Calculated properties

Calculations on a Zn atom (bonded to 5 O; 3.43 Å from the defect) at interstitial H (charge -1; as a hydroxyl; nearest metals Zn at 2.4 Å, Zn at 2.6 Å, Zn at 2.7 Å, Zn at 2.9 Å and Zn at 3.0 Å) in amorphous In-Zn oxide (In:Zn = 1:5) with HSE06 on r2SCAN geometries (remark: such values missed their lab check; a learned potential made the glass; it may ionize in a larger cell; metals trap two of the electrons, and in HSE06 such forms are almost never as stable as charge +1) yield a quadrupole coupling C_Q of ⁶⁷Zn of 10.8 MHz.
With HSE06 on r2SCAN geometries, we obtain for a Zn atom (bonded to 4 O; 2.27 Å from the defect) at interstitial H (charge +1; as a hydroxyl; nearest metals Zn at 2.3 Å, In at 2.7 Å, Zn at 2.8 Å, In at 2.9 Å and Zn at 3.0 Å) in amorphous In-Zn oxide (In:Zn = 1:2) (remark: such values missed their lab check; a learned potential made the glass; includes a lasting rearrangement of the glass) a quadrupole coupling C_Q of ⁶⁷Zn of -25.1 MHz.